Computed values

formula; space group; functional; E_mix (ref. BaBiO3 and BaSbO3, both R-3) [meV per atom]
BiBa2SbO6; R-3, No. 148; hybrid DFT (HSE06); -140.9